{"formula": "a free-standing (101) film of 8 cation layers cut from polar orthorhombic (Pca21) HfO2", "case": "polar axis c, at +1.5% biaxial strain, bare", "xc": "one-shot HSE06 on r²SCAN+rVV10 orbitals and geometries", "remark": "not checked against measurements; it may have no barrier to the lower form; only metastable; the k-mesh can miss a band edge", "electron affinity from the bulk CBM at the positive polar surface [eV]": 0.34, "electron affinity from the bulk CBM at the negative polar surface [eV]": 2.45}
{"formula": "one Fe atom on free-standing monolayer 1T-PtSe2 with one Se vacancy in the upper face", "xc": "r²SCAN+rVV10", "remark": "not checked against measurements; an electronic state is unsure; from below, a trap on the path costs more to leave; assumes that the spin changes freely; leaving the opening costs more", "penetration barrier from above, relative to the landing site [eV]": 1.81, "activation energy for passing through the sheet from below, starting from the landing site [eV]": 0.60}
{"formula": "a-InGaZnO (In:Ga:Zn = 4:2:3)", "case": "O atom (bonded to 1 In and 2 Zn at 1.86 to 2.06 Å), quenched, defect-free, sample ID 3", "xc": "HSE06 on r²SCAN geometries", "remark": "such values missed their lab check; a learned potential made the glass; the sign means little, as η is near 1", "¹⁷O NMR quadrupolar coupling parameter C_Q [MHz]": -3.72}
{"formula": "the gas-phase reaction [LaCl3]2 → 2 LaCl3", "xc": "PBE0-D3(BJ)", "remark": "not checked against measurements", "dissociation enthalpy ΔH at 298 K [kJ mol⁻¹]": 189.4, "reaction entropy ΔSr (298 K, 1 bar) [J/(mol K)]": 184}